Simulation summary

| compound | symmetry | case | method | remark | ¹¹⁵In isotropic hyperfine constant [MHz] | anisotropic ¹¹⁵In hyperfine interaction constant b (A∥ = a + 2b) [MHz] |
|---|---|---|---|---|---|---|
| indium gallium zinc oxide (InGaZnO4) | P2/m | W_In-Zn_Ga associate, Ga and Zn ordered in rows, charge +1, spin 1/2, on the In site with 6 O at a mean 2.19 Å, about C1 symmetry, nucleus: In with 6 O at 2.14 to 2.31 Å, 3.34 Å from the atom with the most spin, mean of 2 alike | r2SCAN on HSE06 geometries | the isotropic part lacks core polarization | 441 | 4.80 |
| cubic In2O3 | - | Rh_In center, charge +2, spin 1, on the In site with 6 O at a mean 2.18 Å, about Ci symmetry, nucleus: In with 6 O at 2.10 to 2.39 Å, 3.37 Å from the atom with the most spin, mean of 2 alike | r2SCAN on HSE06 geometries | the isotropic part lacks core polarization | 4.70 | 3.20 |
| baddeleyite-type HfO2 | - | In_Hf-Li_i associate, charge +1, spin 1/2, about C1 symmetry, nucleus: In with 7 O at 2.11 to 2.46 Å and 1 Li at 2.36 Å, part of the defect, 4.44 Å from the atom with the most spin | PBEsol on HSE06 geometries | the isotropic part lacks core polarization | -79.6 | 5.62 |
| zinc-blende InP | F-43m | Ga on P's site, charge -1, spin 1/2, about C1 symmetry, nucleus: In with 3 P at 2.55 to 2.58 Å and 1 Ga at 2.68 Å, 2.68 Å from the atom with the most spin | PBEsol on HSE06 geometries | the isotropic part lacks core polarization | 802 | 81.9 |